* bare TiN(100) slab, reaction [C6H13S]* + Mo(CO)6 → [C6H13S]Mo(CO)5* + CO at a full inhibitor layer of hexanethiol (bound by HexSH → C6H13S* + ½ H2; 5.6 per nm²), less one molecule per cell,, 1.78 nm² cell, gas at 10 Pa: transition-state theory on r2SCAN+rVV10 (remark: not checked against measurements; a higher saddle may lie on the way; from a constrained structure, not a true saddle; with estimated vibrations) Arrhenius activation energy referenced to the adsorbed state at 250 °C 2.76 eV, log10 of the prefactor of the reaction from the adsorbed state in s⁻¹ at 250 °C 10.6, log10[k(250 °C)/s⁻¹] for the adsorbed precursor state reacting -16.0, log10 of the reaction probability at 250 °C -28.2
* W(110) with a (2×1) overlayer of 0.5 ML O in threefold hollow sites, reaction RuO4 → RuO3* + O*, 1.13 nm² cell, gas at 10 Pa: transition-state theory on rev-vdW-DF2//r2SCAN+rVV10 (remark: this method missed its lab check on sticking probabilities; a bond of the adsorbed molecule is much longer than in the gas; a higher saddle may lie on the way; a lower path may exist; includes a rearrangement of the surface; other bonds change too) Arrhenius activation energy referenced to the adsorbed state at 250 °C 0.27 eV, log10[k(250 °C)/s⁻¹] for the adsorbed precursor state reacting 10.5, log10(forward TOF / s⁻¹) at 250 °C, without the back reaction 4.3
* methylated amorphous SiO2 with 2.8 Si-CH3/nm² and 1.4 OH/nm² (model of SiOCH), reaction C2H3O2* + HCl → AcOH + Cl* at a full inhibitor layer of acetic acid (bound by AcOH + OH* → C2H3O2* + H2O; 0.7 per nm²), 1.45 nm² cell, gas at 10 Pa: transition-state theory on r2SCAN+rVV10 (remark: this method missed its lab check on layers' densities and losses; a higher saddle may lie on the way; one patch of a glass that a learned potential made; the saddle covers only part of the step; the slab may have a lower form) Arrhenius activation energy referenced to the adsorbed state at 250 °C 0.75 eV, log10 of the prefactor of the reaction from the adsorbed state in s⁻¹ at 250 °C 10.6, log10[k(250 °C)/s⁻¹] for the adsorbed precursor state reacting 3.3, lg(k_rev/s⁻¹), T = 250 °C 5.3, log10 of the reaction probability at 250 °C -8.5
* amorphous HfO2 surface with an OH density of 6.7 nm⁻², reaction O-H* + LaCp3 → O-La(C5H5)2* + CpH (LaCp3 = tris(cyclopentadienyl)lanthanum), 1.19 nm² cell, gas at 10 Pa: transition-state theory on r2SCAN+rVV10 (remark: this method missed its lab check on sticking probabilities; one patch of a glass that a learned potential made) Arrhenius activation energy referenced to the adsorbed state at 250 °C 0.37 eV, log10 of the prefactor of the reaction from the adsorbed state in s⁻¹ at 250 °C 12.6, log10[k(250 °C)/s⁻¹] for the adsorbed precursor state reacting 9.0, lg(k_rev/s⁻¹), T = 250 °C 6.9, log10 of the reaction probability at 250 °C 0.0
* pristine Ru(0001), reaction HfCl4 → HfCl3* + Cl* at a full inhibitor layer of 1-hexene (bound by BuCHCH2 → C6H11* + ½ H2; 4.4 per nm²), less one molecule per cell,, 1.57 nm² cell, gas at 10 Pa: transition-state theory on optB88-vdW//r2SCAN+rVV10 (remark: not checked against measurements; from a constrained structure, not a true saddle; the inhibitors move aside, over an unknown barrier; the top may be a constrained point on the way into the layer; with estimated vibrations) Arrhenius activation energy referenced to the adsorbed state at 250 °C 0.76 eV, log10[k(250 °C)/s⁻¹] for the adsorbed precursor state reacting 5.0, lg(k_rev/s⁻¹), T = 250 °C 5.0, log10(forward TOF / s⁻¹) at 250 °C, without the back reaction 0.3
* pristine Cu(111), reaction [C4H9S]* + Ru(dmpd)2 → dmpd* + [C4H9S]Ru(dmpd) (Ru(dmpd)2 = bis(2,4-dimethylpentadienyl)ruthenium) at a full inhibitor layer of butanethiol (bound by BuSH → C4H9S* + ½ H2; 6.1 per nm²), 1.48 nm² cell, gas at 10 Pa: transition-state theory on r2SCAN+rVV10 (remark: not checked against measurements; a surface atom is drawn up, over an unknown barrier; an inhibitor lifts off the surface, over an unknown barrier; from a constrained structure, not a true saddle; includes a rearrangement of the surface; with estimated vibrations) Arrhenius activation energy referenced to the adsorbed state at 250 °C 4.24 eV, log10 of the prefactor of the reaction from the adsorbed state in s⁻¹ at 250 °C 14.4, log10[k(250 °C)/s⁻¹] for the adsorbed precursor state reacting -26.5, log10 of the reaction probability at 250 °C -42.6